Computed values

* ZrAg₂In (Fm-3m, cubic), neutral zirconium-site vacancy (V_{Zr}), supercell of 32 atoms: r2SCAN meta-GGA density of states within about 0.4 eV of the Fermi level 0.334 states/eV per atom
* Sr₂Ti₂AsSbOF₂ (I4mm, tetragonal): HSE06 hybrid DFT density of states within about 0.4 eV of the Fermi level 0.247 states/eV per atom
* ScCoTiSi₂ (C2/m, monoclinic), neutral scandium-on-titanium antisite defect (Sc_{Ti}), supercell of 30 atoms: vdW-DF3-opt2 density of states within about 0.4 eV of the Fermi level 0.661 states/eV per atom
* La₄Pt₂Pd₆Al₇Ni (Amm2, orthorhombic), middle pair: r2SCAN meta-GGA density of states within about 0.4 eV of the Fermi level 0.673 states/eV per atom, interaction energy of the pair (negative for attraction) -0.054 eV
* LaRuIn₅ (P4/mmm, tetragonal), neutral lanthanum-site vacancy (V_{La}), supercell of 28 atoms: r2SCAN meta-GGA density of states within about 0.4 eV of the Fermi level 0.519 states/eV per atom
* AuSn₃Sb₂ (I4/mmm, tetragonal), neutral antimony-site vacancy (V_{Sb}), supercell of 30 atoms: HSE06 hybrid DFT density of states within about 0.4 eV of the Fermi level 0.395 states/eV per atom
* TaSi₃C₄ (Amm2, orthorhombic): SOGGA density of states within about 0.4 eV of the Fermi level 0.275 states/eV per atom
* MnAu₄Al₂ (I4/mmm, tetragonal), neutral native manganese interstitial (Mnᵢ), supercell of 28 atoms: DFT-LDA density of states within about 0.4 eV of the Fermi level 0.494 states/eV per atom, spin polarisation near the Fermi level -7.49 %, net spin moment of the cell 3.824 μB, largest spin moment on one atom 3.712 μB
* NbRuCu4 (F-43m), Pd substituting for Ru, 12.5% Pd: GGA-PBEsol density of states within about 0.4 eV of the Fermi level 0.562 states/eV per atom
* NbWSe₃Te (P3m1, trigonal), neutral tellurium-site vacancy (V_{Te}) (site 2 of 2), supercell of 48 atoms: r2SCAN meta-GGA (remark: doubtful: the cells may differ in a second way, such as a distortion that only some of them made, so their differences needn't come from the stated change) density of states within about 0.4 eV of the Fermi level 0.410 states/eV per atom
* La2Zn2Al3 (P21/m): r2SCAN meta-GGA density of states within about 0.4 eV of the Fermi level 0.504 states/eV per atom
* HfNb₇Al₂C₆ (P3m1, trigonal), boron replacing carbon (B_{C}) (site 6 of 6), 4.17% B-doped: GGA-PBEsol density of states within about 0.4 eV of the Fermi level 0.234 states/eV per atom
* Mg₃Ru (I4/mmm, tetragonal): vdW-DF3-opt2 density of states within about 0.4 eV of the Fermi level 0.567 states/eV per atom
* Hf₃CN₂ (P-1, triclinic), neutral nitrogen-on-carbon antisite defect (N_{C}), supercell of 24 atoms: GGA-PBEsol density of states within about 0.4 eV of the Fermi level 0.266 states/eV per atom
* W7Mo (R-3m), neutral W vacancy (site 2 of 3), 32-atom cell: GGA-PBEsol (remark: doubtful) density of states within about 0.4 eV of the Fermi level 0.470 states/eV per atom
* ordered Hf₀.₂Ti₀.₈Se₁.₆Te₀.₄ (P-3m1, trigonal), aluminum replacing titanium (Al_{Ti}) (site 1 of 2), site fraction 1/12: r2SCAN+D3(BJ) density of states within about 0.4 eV of the Fermi level 0.324 states/eV per atom